TlSb2 (P6/mmm, hexagonal), at the lattice parameters of TlBi2; PBEsol; density of states within about 0.2 eV of the Fermi level 0.520 states/eV per atom
Re4Fe2PtNi3 (P4mm), on the lattice of Mn4Fe2PtNi3; PBEsol; density of states within about 0.2 eV of the Fermi level 1.061 states/eV per atom; spin polarisation near the Fermi level 9.72 %; largest spin moment on one atom 1.895 μB
CrPd5Cu2 (I4/mmm, tetragonal); PBEsol (remark: not the ground state); density of states within about 0.2 eV of the Fermi level 1.018 states/eV per atom; spin polarisation near the Fermi level 41.52 %; shear modulus (Hill average) 68.95 GPa; Young's modulus (Hill average) 184.3 GPa; elastic constant C11 258.0 GPa; elastic constant C12 142.0 GPa
Rh2NiAl4 (R-3m), -1.5% biaxial strain in the (0001) plane; LDA; density of states within about 0.2 eV of the Fermi level 0.270 states/eV per atom
Pd2Si (P63/mmc, hexagonal), pressure: 10 GPa; vdW-DF; density of states within about 0.2 eV of the Fermi level 0.415 states/eV per atom
Ti2SiMoC4 (C2/m, monoclinic); r²SCAN+D3(BJ); density of states within about 0.2 eV of the Fermi level 0.288 states/eV per atom
ZnBi2 (P-3m1, trigonal); PBEsol+D3 (remark: doubtful); density of states within about 0.2 eV of the Fermi level 0.423 states/eV per atom
MgNiGe2 (Cmcm, orthorhombic); BLYP; density of states within about 0.2 eV of the Fermi level 0.347 states/eV per atom
Sc2IrRuCo4C2 (I4/mmm, tetragonal); r2SCAN; density of states within about 0.2 eV of the Fermi level 0.448 states/eV per atom; spin polarisation near the Fermi level 3.90 %; largest spin moment on one atom 1.289 μB
Ru3Si (Fm-3m); PBEsol; density of states within about 0.2 eV of the Fermi level 1.352 states/eV per atom; mean Fermi velocity 2.405 10⁵ m/s; spin polarisation near the Fermi level 7.25 %; largest spin moment on one atom 0.923 μB
Hf4C3 (R-3m); HSE06; density of states within about 0.2 eV of the Fermi level 0.340 states/eV per atom
KIn6 (Pm-3m); PBEsol; density of states within about 0.2 eV of the Fermi level 0.434 states/eV per atom; elastic constant C11 49.38 GPa; elastic constant C12 5.54 GPa; elastic constant C44 -2.19 GPa
Ce2GeCl2 (P-3m1, trigonal), pressure: 6 GPa; MS1; density of states within about 0.2 eV of the Fermi level 0.826 states/eV per atom; spin polarisation near the Fermi level 93.68 %; largest spin moment on one atom 0.875 μB
Ti3WCu2 (P4/mmm, tetragonal); WC; density of states within about 0.2 eV of the Fermi level 1.178 states/eV per atom
NiSnBi (R-3m); LDA; density of states within about 0.2 eV of the Fermi level 0.364 states/eV per atom
La2Sc2HfZrPt4 (C222, orthorhombic); HSE06; density of states within about 0.2 eV of the Fermi level 0.634 states/eV per atom
Rh4Zn3Sn (I4/mmm); LDA; density of states within about 0.2 eV of the Fermi level 0.302 states/eV per atom
RuPtP (F-43m, cubic), +1% isotropic strain within the (110) plane; r2SCAN; density of states within about 0.2 eV of the Fermi level 0.335 states/eV per atom; mean Fermi velocity 8.682 10⁵ m/s; energy relative to the unstrained cell 2.989 meV/atom; mean in-plane stress, positive in tension 3.387 GPa
Pd6SiC2 (P-6, hexagonal); PBEsol; density of states within about 0.2 eV of the Fermi level 0.315 states/eV per atom
TiCu3 (Pm-3m, cubic), at the lattice parameters of TiPd3; HSE06; density of states within about 0.2 eV of the Fermi level 0.624 states/eV per atom; spin polarisation near the Fermi level 37.42 %; largest spin moment on one atom 1.561 μB
PtAlIn (P4/nmm), +0.75% uniaxial strain along [100]; r²SCAN-L; density of states within about 0.2 eV of the Fermi level 0.390 states/eV per atom; energy relative to the unstrained cell 0.272 meV/atom; uniaxial stress, positive in tension 0.697 GPa
La3Cu2 (I4/mmm, tetragonal); MS1; density of states within about 0.2 eV of the Fermi level 0.980 states/eV per atom
Fe2AsI (R3m), at 1.5 GPa; LDA; density of states within about 0.2 eV of the Fermi level 1.021 states/eV per atom; mean Fermi velocity 1.449 10⁵ m/s; spin polarisation near the Fermi level 37.08 %; largest spin moment on one atom 1.999 μB
ordered Ba0.5Sr0.5Zn (R3m, rhombohedral); HSE06; density of states within about 0.2 eV of the Fermi level 0.763 states/eV per atom; mean Fermi velocity 3.498 10⁵ m/s
Ti4W5 (P-3m1, trigonal), -2% isotropic strain within the (10-10) plane; HSE03; density of states within about 0.2 eV of the Fermi level 0.956 states/eV per atom; energy relative to the unstrained cell 13.10 meV/atom; mean in-plane stress, positive in tension -6.577 GPa
TaMo (C2/m); LDA; density of states within about 0.2 eV of the Fermi level 0.627 states/eV per atom
Ca2Pt2Pd2P3 (I-4m2); TASK; density of states within about 0.2 eV of the Fermi level 0.335 states/eV per atom
NiAl3 (P63/mmc); r2SCAN; density of states within about 0.2 eV of the Fermi level 0.444 states/eV per atom
Pt (Fm-3m), -3.6% uniaxial strain along [001], other dimensions held; HSE06 (remark: doubtful: the run may have ended in a false, metastable or unconverged electronic or spin state); density of states within about 0.2 eV of the Fermi level 1.274 states/eV per atom; mean Fermi velocity 5.850 10⁵ m/s
Hf2ZrTiSi4 (Pm, monoclinic), ε_[100] = -1.5%, uniaxial; revTPSS; density of states within about 0.2 eV of the Fermi level 0.254 states/eV per atom
quaternary Heusler MnFeCoGa, +1.5% isotropic strain within the (001) plane; WC; density of states within about 0.2 eV of the Fermi level 0.894 states/eV per atom; mean Fermi velocity 1.150 10⁵ m/s; spin polarisation near the Fermi level 88.88 %; largest spin moment on one atom 2.536 μB
omega-Ti; HSE06; density of states within about 0.2 eV of the Fermi level 0.469 states/eV per atom; mean Fermi velocity 2.275 10⁵ m/s